Simulation summary

According to ωB97X-D3(BJ), the gas-phase protolysis RuF5 + HI → RuF4I + HF has a length of the newly formed Ru–I bond in the first product of 2.48 Å, a Mayer bond order of the new Ru-I bond in the first product of 1.30, a charge on Ru in the first product from Hirshfeld population analysis of 0.82 e, a r_H–F (new bond in product 2) of 0.93 Å and a MBO of the newly formed H–F bond in product 2 of 0.97.
According to ωB97X-V, the gas-phase protolysis Ru(Me-amd)2(CO)2 + HI → Ru(Me-amd)I(CO)2 + HMe-amd (HMe-amd: N,N'-dimethylacetamidine, Me-amd: N,N'-dimethylacetamidinate) has a length of the newly formed Ru–I bond in the first product of 2.64 Å, a Mayer bond order of the new Ru-I bond in the first product of 0.97 and a charge on Ru in the first product from Hirshfeld population analysis of 0.40 e.